Compound	System	Functional	Remark	Result
α-cristobalite SiO2(101) with 4.9 Si-H per nm²	etch step (*O)3SiH + HF(g) → (*O)2SiHF + *OH (HF breaking the Si-O back bond), computational cell spanning 1.63 nm² in the surface plane	HSE06-D3(BJ)//r2SCAN+rVV10 with a CCSD(T) cluster correction	r2SCAN+rVV10 missed its lab check on barriers	activation barrier (from the adsorbed state) 1.32 eV; transition-state energy (relative to the separated reactants) 1.06 eV; reverse barrier 0.92 eV
amorphous Al<sub>2</sub>O<sub>3</sub> with 7.2×10¹⁴ OH/cm²	reaction [C4H12NSi]* + Mo(C6H6)2 → [C4H12NSi]Mo(C6H6)* + C6H6 at a full inhibitor layer of bis(dimethylamino)dimethylsilane (bound by SiMe2(NMe2)2 + H* → SiC4H12N* + C2H7N; 1.8 per nm²), less one molecule per cell,, cell footprint 1.11 nm²	HSE06-D3(BJ)//r2SCAN+rVV10	not checked against measurements; an unconfirmed saddle; one patch of a glass that a learned potential made; the slab has a lower form	activation barrier (from the adsorbed state) 3.27 eV
clean m-HfO<sub>2</sub>(001)	etch step *HfF2 + HF(g) → *HfF2-F + H (on 1 O) (HF splitting its H-F bond; once the site has reacted with 2 HF), simulation cell with a 1.06 nm² cross-section parallel to the surface	HSE06-D3(BJ)//r2SCAN+rVV10	not checked against measurements; a barrierless path may exist; a higher saddle may lie on the way; a lower path may exist; the saddle covers only a later part of the step; the saddle may be that of another motion; the surface is metastable, as it has a lower form	activation barrier (from the adsorbed state) 0.40 eV; transition-state energy (relative to the separated reactants) -0.07 eV
otherwise hydrogen-terminated 4H-SiC(0001) surface with steps one bilayer high	reaction NH2* → NH* + H* (decomposition of an adsorbed fragment; the group's H moves to a surface C atom that is two bonds from its site) at two neighbouring atoms of a step's edge (C-NH2 and bare C), cell cross-section 2.62 nm² parallel to the surface	RPBE//r2SCAN+rVV10	r2SCAN+rVV10 missed its lab check on barriers; the reference surface relaxed to a lower form	activation barrier 1.07 eV; reverse barrier 1.42 eV